First-principles data

## Si, arsenic–fluorine complex (As_Si–F_i), charge +1, spin 1/2, about Cs symmetry, nucleus: Si with 4 Si at 2.32 to 2.35 Å, 2.32 Å from the atom with the most spin, mean of 2 alike
PBEsol on HSE06 geometries results
remark: this charge is never the stable one; probably depends on the cell's size
spin density integrated over the atom's Voronoi cell: 0.033 electrons

## 4H-SiC [P63mc], Cl on C's site next to interstitial H, 4H polytype, charge +1, spin 1/2, on the quasi-cubic site of C, about C1 symmetry, nucleus: Si with 4 C at 1.89 to 1.90 Å and 1 Si at 2.61 Å, 2.61 Å from the atom with the most spin
DD-PBE0 on HSE06 geometries results
spin density integrated over the atom's Voronoi cell: 0.068 electrons

## baddeleyite-type HfO2, tantalum in an interstitial position, charge +2, spin 1/2, about C1 symmetry, nucleus: Hf with 7 O at 2.05 to 2.25 Å, 3.83 Å from the atom with the most spin
DD-PBE0 on HSE06 geometries results
spin density integrated over the atom's Voronoi cell: 0.002 electrons

## β-Si3N4, platinum in an interstitial position, charge +1, spin 1/2, about Ci symmetry, nucleus: Si with 4 N at 1.71 to 1.77 Å, 2.84 Å from the atom with the most spin, mean of 2 alike
DD-PBE0 on HSE06 geometries results
spin density integrated over the atom's Voronoi cell: -0.002 electrons

## alpha-quartz SiO2 [P3221], interstitial C, charge -1, spin 1/2, about C1 symmetry, nucleus: Si with 3 O at 1.62 to 1.63 Å and 1 C at 1.81 Å, 1.81 Å from the atom with the most spin, mean of 2 alike
PBEsol on HSE06 geometries results
spin density integrated over the atom's Voronoi cell: 0.038 electrons

## zinc-blende SiGe, boron–hydrogen complex (B_Ge–H_i), an ordered alloy, charge -1, spin 1/2, about C3v symmetry, nucleus: Si with 1 H at 1.75 Å and 3 Ge at 2.37 Å, with the most spin
PBEsol on HSE06 geometries results
remark: this charge is never the stable one; probably depends on the cell's size
spin density integrated over the atom's Voronoi cell: 0.165 electrons

## monoclinic ZrO2 [P21/c], Cu on Zr's site, charge +1, spin 1, about C1 symmetry, nucleus: Cu with 4 O at 1.80 to 1.84 Å, part of the defect, 1.84 Å from the atom with the most spin
r²SCAN on HSE06 geometries results
remark: a lower, rearranged state exists
spin density integrated over the atom's Voronoi cell: 0.037 electrons